DFT results

| Formula | Symmetry | Case | Functional | Remark | Result | observed |
|---|---|---|---|---|---|---|
| hexagonal Zr4CdAlC2 | P-6m2, hexagonal | Sn incorporated on the Al sublattice (SnAl), -0.75% biaxial strain in the (0001) plane, 1/4 doping | PET-OMAD-S (machine-learned potential) | - | energy of substitution -0.85 eV | - |
| ε-Au3In | - | - | PBE+SOC | - | density of states within about 0.4 eV of the Fermi energy 0.315 states/eV per atom | - |
| TiS3 (titanium trisulfide) | - | neutral S-site vacancy (VS) (4-fold site) in a sheet, simulation box of 32 atoms | HSE | doubtful | E_vac − E_CBM 4.55 eV | - |
| CdI2-type tin(IV) selenide | - | isolated sheet, N = 3 layers | PET-OMat-S+D3(BJ) (machine-learned potential) | - | cleavage energy 0.39 J m-2 | - |
| cubic Ti2MnOs | Fm-3m, cubic | Zn incorporated on the Mn sublattice (ZnMn), 1 in every 8 substituted | r2SCAN+rVV10 | doubtful: it includes the strain energy of another functional's geometry | energy of substitution 0.16 eV | - |
| hexagonal VReB4 (11-20) surface | P-6m2, hexagonal | 8.6 Å thin film | MACE-MPA-0 (machine-learned potential) | - | surface energy γ 2.78 J m-2 | - |
| rhombohedral ScBi2GaO6 | R3, rhombohedral | Ge incorporated on the Bi sublattice (GeBi) (site 1 of 2), 1 in every 8 substituted | GGA-PBEsol | - | total spin magnetic moment of the cell 0.998 μB; largest single-site spin moment (m_max) 0.311 μB | - |
| MgO (magnesia) | - | (001) facet, 8.4 Å thin film | GGA-PBEsol | - | E_vac − E_CBM 1.67 eV | MgO (Fm-3m): electron affinity 0.85 eV |
| hexagonal TaMoN2 | P-6m2, hexagonal | neutral Ta-on-Mo antisite defect (TaMo), simulation box of 36 atoms | GGA-PBE | - | density of states within about 0.4 eV of the Fermi energy 0.403 states/eV per atom | - |
| TiVO4 | Cmmm | neutral O vacancy (next to 2 Ti and 1 V), 24-atom cell, from the pure elements | RPBE | doubtful: it includes the strain energy of another functional's geometry | E_form 3.55 eV | - |
| monoclinic Bi2Sb2Se3Te3 | Cm, monoclinic | neutral Sb-site vacancy (VSb) (site 2 of 2), supercell size: 30 atoms, reference: pure elements | PBE+D3 | doubtful: it includes the strain energy of another functional's geometry | E_form 2.02 eV | - |
| hexagonal SrAlSi | P-6m2, hexagonal | Cd incorporated on the Al sublattice (CdAl), 1 in every 8 substituted | GGA-PBEsol | - | density of states within about 0.4 eV of the Fermi energy 0.378 states/eV per atom | - |